Task: estimate the HSE06 ΔSCF on r2SCAN+rVV10 geometries result for a surface Zr atom (bonded to 6 O, and to O of the adsorbate; 1.1 Å below the adsorbate-free surface's top heavy atom) beside the adsorbed product of the step O-Hf(NEtMe)3* + H2O → O-Hf(NEtMe)2(OH)* + HNEtMe (earlier: Hf(NEtMe)4 binds at O-H and loses NEtMe as HNEtMe) on OH-terminated m-ZrO₂(001) (7.5 bridging OH nm⁻²) (surface coverage 0.93 nm⁻²) (remark: its lab check passed, but had no case like this; its calibration, in a metal, may not carry over; the product may have lower forms; less sure for a transition metal in a compound).
Answer: BE(Zr 3d5/2) relative to E_vac of the surface prior to adsorption (single-line experimental calibration) 186.59 eV